Calculated properties

With r2SCAN+U, we obtain for Fr2MoOF5 in I4mm a mean Bader charge (Fr) of 0.96 e, a mean Bader charge (Mo) of 2.79 e, a mean Bader charge (O) of -0.94 e and a mean Bader charge (F) of -0.75 e.
Calculations on Pd₅SbSe₂ in #139 with r2SCAN+rVV10 yield a mean Bader charge (Pd) of -0.07 e, a mean Bader charge (Sb) of 0.69 e and a mean Bader charge (Se) of -0.16 e.
Calculations on SnScCsF₆ in #143 with r2SCAN meta-GGA yield a mean Bader charge (Cs) of 0.94 e, a mean Bader charge (Sc) of 2.22 e, a mean Bader charge (Sn) of 1.62 e and a mean Bader charge (F) of -0.80 e.
Calculations on MnP₄O₁₂ in #14 with r2SCAN+U yield a mean Bader charge (Mn) of 2.19 e, a mean Bader charge (P) of 3.89 e and a mean Bader charge (O) of -1.48 e.
Calculations on InAgMg in #189 with r2SCAN meta-GGA yield a mean Bader charge (Mg) of 1.53 e, a mean Bader charge (Ag) of -1.12 e and a mean Bader charge (In) of -0.41 e.
Calculations on In₂Pt₃Sc in #65 with r2SCAN meta-GGA yield a mean Bader charge (Sc) of 1.69 e, a mean Bader charge (Pt) of -1.08 e and a mean Bader charge (In) of 0.77 e.
Calculations on SrCo5As3 in Cmcm with r2SCAN meta-GGA yield a mean Bader charge (Sr) of 1.40 e, a mean Bader charge (Co) of 0.12 e and a mean Bader charge (As) of -0.67 e.
With r2SCAN meta-GGA, we obtain for ZnCo₃La₆ in #11 a mean Bader charge (La) of 0.86 e, a mean Bader charge (Co) of -1.33 e and a mean Bader charge (Zn) of -1.18 e.
Calculations on ScTa2Fe9 in R-3m with r2SCAN meta-GGA yield a mean Bader charge (Sc) of 1.60 e, a mean Bader charge (Ta) of 0.90 e and a mean Bader charge (Fe) of -0.38 e.
With r2SCAN+U, we obtain for Na3TiV2O6 in C2/m a mean Bader charge (Na) of 0.86 e, a mean Bader charge (Ti) of 2.33 e, a mean Bader charge (V) of 1.72 e and a mean Bader charge (O) of -1.39 e.
With r2SCAN meta-GGA, we obtain for Y4RhZn2Al in R-3m a mean Bader charge (Y) of 1.49 e, a mean Bader charge (Rh) of -2.24 e, a mean Bader charge (Zn) of -1.19 e and a mean Bader charge (Al) of -1.35 e.
With r2SCAN+rVV10, we obtain for CsRbPaBr6 in P-31c a mean Bader charge (Cs) of 0.87 e, a mean Bader charge (Rb) of 0.87 e, a mean Bader charge (Pa) of 2.33 e and a mean Bader charge (Br) of -0.68 e.
Calculations on WNbTaTi in #216 with r2SCAN meta-GGA yield a mean Bader charge (Ti) of 1.01 e, a mean Bader charge (Ta) of 0.04 e, a mean Bader charge (Nb) of 0.33 e and a mean Bader charge (W) of -1.39 e.
With r2SCAN+U, we obtain for MnH₂F₄ in #70 a mean Bader charge (Mn) of 1.70 e, a mean Bader charge (H) of 0.74 e and a mean Bader charge (F) of -0.80 e.
Calculations on Pu₂CaTl₃Te₆ in #12 with r2SCAN+rVV10 yield a mean Bader charge (Tl) of 0.49 e, a mean Bader charge (Ca) of 1.46 e, a mean Bader charge (Pu) of 1.60 e and a mean Bader charge (Te) of -1.02 e.
With r2SCAN meta-GGA, we obtain for Ba₃BP₃O₁₂ in #73 a mean Bader charge (Ba) of 1.70 e, a mean Bader charge (B) of 2.46 e, a mean Bader charge (P) of 3.86 e and a mean Bader charge (O) of -1.60 e.
Calculations on Cu₂LiKCl₄ in #23 with r2SCAN+rVV10 yield a mean Bader charge (K) of 0.86 e, a mean Bader charge (Li) of 0.90 e, a mean Bader charge (Cu) of 0.56 e and a mean Bader charge (Cl) of -0.72 e.
With r2SCAN meta-GGA, we obtain for W₂AlCuO₈ in #13 a mean Bader charge (Cu) of 1.04 e, a mean Bader charge (Al) of 2.60 e, a mean Bader charge (W) of 3.05 e and a mean Bader charge (O) of -1.22 e.
With r2SCAN meta-GGA, we obtain for Mg4Pd3As in R-3m a mean Bader charge (Mg) of 1.60 e, a mean Bader charge (Pd) of -1.56 e and a mean Bader charge (As) of -1.70 e.
Calculations on Zn₂Pd₁₃ in #2 with r2SCAN meta-GGA yield a mean Bader charge (Pd) of -0.09 e and a mean Bader charge (Zn) of 0.57 e.
Calculations on InPt₃Ba₃ in #12 with r2SCAN meta-GGA yield a mean Bader charge (Ba) of 1.21 e, a mean Bader charge (Pt) of -1.33 e and a mean Bader charge (In) of 0.36 e.
With r2SCAN meta-GGA, we obtain for CoCeLi₂H₈ in #164 a mean Bader charge (Li) of 0.88 e, a mean Bader charge (Ce) of 1.92 e, a mean Bader charge (Co) of 0.26 e and a mean Bader charge (H) of -0.49 e.
With r2SCAN+rVV10, we obtain for CdCaBaCl₆ in #163 a mean Bader charge (Ba) of 1.65 e, a mean Bader charge (Ca) of 1.60 e, a mean Bader charge (Cd) of 1.24 e and a mean Bader charge (Cl) of -0.75 e.
With r2SCAN meta-GGA, we obtain for Ti₄Sr₃RaO₁₂ in #123 a mean Bader charge (Ra) of 1.60 e, a mean Bader charge (Sr) of 1.63 e, a mean Bader charge (Ti) of 2.33 e and a mean Bader charge (O) of -1.32 e.
Calculations on AlLiRb₂H₆ in #164 with r2SCAN meta-GGA yield a mean Bader charge (Rb) of 0.81 e, a mean Bader charge (Li) of 0.87 e, a mean Bader charge (Al) of 2.34 e and a mean Bader charge (H) of -0.81 e.
Calculations on Ti6RuSi2 in P-62m with r2SCAN meta-GGA yield a mean Bader charge (Ti) of 1.04 e, a mean Bader charge (Ru) of -2.36 e and a mean Bader charge (Si) of -1.94 e.
With r2SCAN meta-GGA, we obtain for Ru₄LuB₄ in #142 a mean Bader charge (Lu) of 1.78 e, a mean Bader charge (Ru) of -0.21 e and a mean Bader charge (B) of -0.24 e.
With r2SCAN+rVV10, we obtain for Cs2RaBr4 in I-42d a mean Bader charge (Cs) of 0.82 e, a mean Bader charge (Ra) of 1.61 e and a mean Bader charge (Br) of -0.81 e.
Calculations on Ca₆Si₂N in #225 with r2SCAN meta-GGA yield a mean Bader charge (Ca) of 1.28 e, a mean Bader charge (Si) of -2.58 e and a mean Bader charge (N) of -1.99 e.
With r2SCAN meta-GGA, we obtain for RuCa₂O₄ in #64 a mean Bader charge (Ca) of 1.59 e, a mean Bader charge (Ru) of 1.83 e and a mean Bader charge (O) of -1.25 e.
Calculations on GaAu₃La₄ in #25 with r2SCAN meta-GGA yield a mean Bader charge (La) of 1.43 e, a mean Bader charge (Au) of -1.52 e and a mean Bader charge (Ga) of -1.17 e.
Calculations on K8SnP4 in Fd-3m with r2SCAN+rVV10 yield a mean Bader charge (K) of 0.73 e, a mean Bader charge (Sn) of 0.76 e and a mean Bader charge (P) of -1.64 e.